First-principles data

Task: estimate the r²SCAN+rVV10 result for Sc in place of Al paired with Sc in place of Al at the 180° domain wall on (10-10) in wurtzite AlN (the zigzag inversion boundary IDB*, charge 0, defect at (0.333, 0.667, 0) and (0.333, -0.333, 0) of the non-polar parent's cell, one defect per 93 Å² of wall).
Answer: min. Sc bond length (most stable DW site) 2.00 Å, net Bader charge of Sc at its preferred position at the wall 1.87 e, distance from Sc to its nearest bonded neighbour in the preferred domain 2.01 Å and Bader atomic charge of Sc in the domain where it is most stable 1.87 e